First-principles data

compound & space group & theory & distance to the next valence band [eV] \\
\hline
monoclinic ZrTh2Ba3As6 & C2/m, #12 & r²SCAN+rVV10 & 0.00 \\
monoclinic C14H10N4O6 & P21/c, #14 & r²SCAN+rVV10 & 0.00 \\